Within rev-vdW-DF2, CO on Al/Cu-terminated η2-CuAl(001) (axis setting b < c < a) (remark: this method missed its lab check on binding energies) is found to have a harmonic free energy of adsorption at 10 Pa (200 °C) of 0.33 eV, a harmonic free energy of adsorption at 10 Pa (300 °C) of 0.55 eV and a harmonic free energy of adsorption at 10 Pa (400 °C) of 0.76 eV. Within optB88-vdW//rev-vdW-DF2, AlHCl2 adsorbed on the Al/Ru termination of RuAl(110) (remark: the same calculation in rev-vdW-DF2 missed its lab check on binding energies; some starts fell apart, so it may be short-lived) is found to have a harmonic free energy of adsorption at 10 Pa (200 °C) of -1.57 eV, a harmonic free energy of adsorption at 10 Pa (300 °C) of -1.31 eV and a harmonic free energy of adsorption at 10 Pa (400 °C) of -1.06 eV. Within rev-vdW-DF2, CH3CH(CH3)NCH2 adsorbed on the Al-terminated NiAl(100) surface (remark: this method missed its lab check on binding energies) is found to have a harmonic free energy of adsorption at 10 Pa (200 °C) of -1.37 eV, a harmonic free energy of adsorption at 10 Pa (300 °C) of -1.08 eV and a harmonic free energy of adsorption at 10 Pa (400 °C) of -0.80 eV. CH3C(CH3)O adsorbed on Pt(111) was studied in optB88-vdW//rev-vdW-DF2 (remark: the same calculation in rev-vdW-DF2 missed its lab check on binding energies), where its harmonic free energy of adsorption at 10 Pa (200 °C) equals 0.53 eV, its harmonic free energy of adsorption at 10 Pa (300 °C) equals 0.78 eV and its harmonic free energy of adsorption at 10 Pa (400 °C) equals 1.03 eV.